First-principles data

Task: estimate the r2SCAN result for the (100) facet of tetragonal VRuNiGa (I-4m2, no. 119) (3.8-Å-thick slab).
Answer: work function Φ 4.7 eV

Task: estimate the LDA result for the (110) surface of RhBi4 (P4/nbm) (13.3 Å film).
Answer: work function Φ 4.0 eV